Simulation summary

According to rev-vdW-DF2//r2SCAN+rVV10, the reaction Ru(dmbd)(CO)3 → Ru(dmbd)(CO)2* + CO* (dissociative adsorption; dmbd = 2,3-dimethylbutadiene) on Pt(111), with a quarter layer of O in fcc hollows (2×2) (1.07 nm² supercell) (remark: not checked against measurements; its electronic state is in doubt) has a product energy referenced to the separated reactants, at the energetically preferred site found of -2.57 eV.

At the r2SCAN+rVV10 level, the reaction CH3* + H* → CH4(g) (recombinative desorption) at two bonded surface atoms (Ga-CH3 and P-H) on otherwise clean In₀.₅Ga₀.₅P(110) surface (1.36 nm² supercell) (remark: not checked against measurements; one random arrangement of the alloy) shows an overall reaction energy, products separated of 0.09 eV, an energy of reaction to the adsorbed products (desorption not included) of -0.09 eV and a desorption energy of the gas-phase product of 0.18 eV.

According to RPBE//rev-vdW-DF2, the loss of one O atom from adsorbed CH₃CO to the Co/Si-terminated CoSi₂(110) surface, leaving CH₃C* and O* (remark: not checked against measurements) has a surface reaction energy ΔE, each adsorbate in its own cell of -1.11 eV.

According to optB88-vdW//rev-vdW-DF2, the reaction H2O* + O* → 2 OH* on Al/Sc-terminated Al3Sc(111) (remark: not checked against measurements) has a surface reaction energy ΔE, each adsorbate in its own cell of -0.05 eV.

According to r2SCAN+rVV10//rev-vdW-DF2, RhCl(PF₃)₂_ads + SiCl₃_ads → Rh(PF₃)₂_ads + SiCl₄_ads over MnP-type RhSi(011) with Si termination (cell axes b < a < c) (remark: this method puts whole depositions too far uphill) has a surface reaction energy ΔE, each adsorbate in its own cell of 0.83 eV.

At the r2SCAN+rVV10//rev-vdW-DF2 level, the CH₃CH(CH₃)NC(CH₃)NC(CH₂)CH₃* → CH₃C(CH₂)NC(CH₃)NC(CH₃)CH₃* + H* step on the Ni-terminated δ-Ni₂Si(100) slab (axes b < a < c) (remark: not checked against measurements) shows a surface reaction energy ΔE, each adsorbate in its own cell of 0.29 eV.

According to r2SCAN+rVV10//rev-vdW-DF2, the reaction MoCl5* + Si* → MoCl4* + SiCl* on Si-terminated hexagonal MoSi2(10-11) (remark: this method puts whole depositions too far uphill; the surface itself rearranges) has a surface reaction energy ΔE, each adsorbate in its own cell of -0.20 eV.

At the r2SCAN+rVV10//rev-vdW-DF2 level, the surface reaction CCHCHCHCH(C)O_ads → CHCHCHC_ads + CCHO_ads over Ru(101̄1) (remark: not checked against measurements) shows a surface reaction energy ΔE, each adsorbate in its own cell of -1.12 eV.

According to r2SCAN+rVV10, the reaction H* + H* → H2(g) (recombinative desorption) at the two atoms of one dimer (Si-H and Si-H) on H/Si(001)-(2×1) with one subsurface Ge atom under the active site (2.36 nm² supercell) (remark: not checked against measurements) has an overall reaction energy, products separated of 2.21 eV, an energy of reaction to the adsorbed products (desorption not included) of 2.17 eV and a desorption energy of the gas-phase product of 0.04 eV.

According to ωB97M-V//r2SCAN+rVV10, the reaction Si-H* + Ge2H6 → Si-GeH2(GeH3)* + H2 on H/Si(100)-(2×1) at one H per dimer atom (surface cell area 1.18 nm²) (remark: not checked against measurements) has a reaction energy (from the separated reactants to the separated products, with the product in its lowest form found) of -0.44 eV.

At the r2SCAN+rVV10//rev-vdW-DF2 level, the reaction Ni(dmap)* + O* → Ni(CH3N(CH3)CH2C(CH3)O)* + OH* on Ni(111) (dmap: 1-dimethylamino-2-propoxide) (remark: this method puts whole depositions too far uphill) shows a surface reaction energy ΔE, each adsorbate in its own cell of 0.37 eV.

At the r2SCAN+rVV10 level, the etch step HCl(g) → Cl (on 3 Rh) + H (on 3 Rh) (HCl breaking its H-Cl bond) on clean Rh(111) surface (0.99 nm² supercell) (remark: not checked against measurements; r2SCAN+rVV10's magnetism here may be an artefact) shows an energy of the product relative to the separated reactants of -2.01 eV.